Computed values

[r²SCAN] La₃AgAl₃Ge₂ [P6̄2m, No. 189]: formation energy = -0.6 eV/atom
[r²SCAN] A15 V3Ge [Pm-3n], As substituting for Ge, 1 in 8: density of states within about 0.4 eV of the Fermi level = 1.151 states/eV per atom
[MS-B86bl] FePd₂O₆, two-dimensional structure (remark: doubtful): work function = 7.2 eV
[optB88-vdW] Al₄NP₃ [R3m, No. 160], (112̄0) facet, 5.5 Å film: computed smallest direct gap = 0.673 eV
[HSE] FeF2, (001) film, about 10 Å thick, with Br for the outermost F (remark: doubtful: the result may owe much to the strain of another method's geometry): ionization potential = 6.8 eV
[MS2] Sr₂Zn₃Al [P6̄m2, No. 187]: density of states within about 0.4 eV of the Fermi level = 0.645 states/eV per atom
[r²SCAN] In5P3Sb2 [C2], neutral Sb vacancy, 30-atom cell, from the pure elements: formation energy = 2.7 eV
[AM05] Fr₂AgF₆ [Fm3̄m, No. 225] (remark: doubtful: the average over energy may be far from the value at the Fermi level itself, and can even change the other way): density of states within about 0.4 eV of the Fermi level = 0.613 states/eV per atom
[PET-OMAD-S+D3(BJ) (machine-learned potential)] Ca₂In₂S₅ [P3̄m1, No. 164]: lowest optical phonon at the zone centre (negative if imaginary) = 18.05 cm⁻¹
[MACE-MPA-0 (machine-learned potential)] PrRu2Ge2 [I4/mmm], neutral Pr vacancy, 25-atom cell, from the pure elements: formation energy = 4.4 eV
[r²SCAN] TeSO₄ [Ima2, No. 46]: electron effective mass = 0.64 m_e
[r²SCAN] ZrPd2O6 [P-31m], Pt substituting for Pd, 1 in 6: lattice constant a = 5.109 Å, lattice constant c = 4.515 Å, mean distance from the doped site to its 6 nearest neighbours = 1.998 Å, change in volume per atom = 0.336 %